Ba2WMoO8 (I-4) by r2SCAN meta-GGA -> elastic stiffness constant C<sub>16</sub> -11.5 GPa
Ba2SmInSe5 (Cmc21) by r²SCAN+rVV10 and r²SCAN -> elastic stiffness constant C<sub>11</sub> 88.9 GPa, elastic stiffness constant C<sub>12</sub> 24.1 GPa, elastic stiffness constant C<sub>13</sub> 32.4 GPa, elastic stiffness constant C<sub>22</sub> 53.3 GPa, elastic stiffness constant C<sub>23</sub> 28.0 GPa, elastic stiffness constant C<sub>33</sub> 59.2 GPa
RbCu2TaSe4 (Ama2) by r²SCAN+rVV10 and r²SCAN -> elastic stiffness constant C<sub>44</sub> 14.7 GPa, elastic stiffness constant C<sub>55</sub> 12.0 GPa, elastic stiffness constant C<sub>66</sub> 4.2 GPa
In<sub>2</sub>Se<sub>3</sub> (I4<sub>1</sub>md) by r²SCAN+rVV10 and r²SCAN -> elastic stiffness constant C<sub>11</sub> 44.9 GPa, elastic stiffness constant C<sub>12</sub> 9.7 GPa, elastic stiffness constant C<sub>13</sub> 8.2 GPa, elastic stiffness constant C<sub>33</sub> 31.2 GPa, elastic stiffness constant C<sub>44</sub> 12.1 GPa, elastic stiffness constant C<sub>66</sub> 2.9 GPa
CuGaTeSe (Cc) by r²SCAN+rVV10 and r²SCAN -> elastic stiffness constant C<sub>44</sub> 41.1 GPa, elastic stiffness constant C<sub>55</sub> 41.3 GPa, elastic stiffness constant C<sub>66</sub> 19.1 GPa, elastic stiffness constant C<sub>15</sub> -0.5 GPa, elastic stiffness constant C<sub>25</sub> 0.8 GPa, elastic stiffness constant C<sub>35</sub> -0.3 GPa
La<sub>3</sub>AgSiS<sub>7</sub> (P6<sub>3</sub>) by r2SCAN meta-GGA -> elastic stiffness constant C<sub>11</sub> 110 GPa, elastic stiffness constant C<sub>12</sub> 38.2 GPa, elastic stiffness constant C<sub>13</sub> 47.2 GPa, elastic stiffness constant C<sub>33</sub> 117 GPa, elastic stiffness constant C<sub>44</sub> 33.3 GPa
Ba<sub>2</sub>Sc<sub>2</sub>O<sub>5</sub> (Ima2) by r2SCAN meta-GGA -> elastic stiffness constant C<sub>44</sub> 48.0 GPa, elastic stiffness constant C<sub>55</sub> 56.8 GPa, elastic stiffness constant C<sub>66</sub> 56.3 GPa
BiCr<sub>3</sub>(BO<sub>3</sub>)<sub>4</sub> (R32) by r²SCAN+U and HSE06 -> elastic stiffness constant C<sub>11</sub> 378 GPa, elastic stiffness constant C<sub>12</sub> 171 GPa, elastic stiffness constant C<sub>13</sub> 119 GPa, elastic stiffness constant C<sub>33</sub> 218 GPa, elastic stiffness constant C<sub>44</sub> 72.8 GPa, elastic stiffness constant C<sub>14</sub> 37.0 GPa